Si(100)-(2×1)-H with singly H-terminated dimer atoms, reaction Si-H* + HfCp(NMe2)3 → Si-Hf(C5H5)(NMe2)2* + HNMe2 (ligand exchange on a hydrogen-ended surface), 1.18 nm² supercell / r2SCAN+rVV10 / d(H–N) at the TS (bond formed): 1.33 Å / d(Hf–Si) at the TS (bond formed): 4.51 Å / R(Si-H) in the transition-state geometry, bond broken: 1.83 Å / R(Hf-N) in the transition-state geometry, bond broken: 2.17 Å / lower bound on the imaginary mode frequency at the first-order saddle point: 953 1/cm
amorphous Al2O3 surface at a coverage of 7.2 F atoms per nm², Al atom (bonded to 2 C and Cl, and to F of the surface) of intact adsorbed AlMe2Cl, θ = 0.90 nm⁻² / HSE06 ΔSCF on r2SCAN+rVV10 geometries (remark: not checked against measurements; one small patch, and a learned potential made the glass; the surface is metastable, as it has a lower form; a bond of the surface opens) / Al 2p3/2 XPS chemical shift vs. gas-phase Al(CH3)2Cl (its Al bonded to 2 C and Cl): -0.37 eV
diamond (C), silicon in an interstitial position, neutral defect with 2 unpaired electrons, concentration 1 × 10²⁰ cm⁻³ / PBEsol (partly with r2SCAN force constants) + T-matrix and Boltzmann transport (remark: the same calculation in r2SCAN missed its lab check; leaves out scattering by the defect's spin or reorientation; from a small supercell, whose images affect the defect strongly) / drop in κ_lat at T = 300 K: 75 % / excess thermal resistivity at 300 K: 1.3 m K/kW
amorphous TiO2 with 4.1 OH per nm², bis(ethylcyclopentadienyl)ruthenium adsorbed on a full inhibitor layer of aniline (bound by aniline + OH* → C6H6N* + H2O; 2.7 per nm²), less one molecule per cell,, 1.46 nm² cell / rev-vdW-DF2//r2SCAN+rVV10 (remark: not checked against measurements; one patch of a glass that a learned potential made) / adsorption energy for molecular (undissociated) adsorption, negative if favourable: -1.01 eV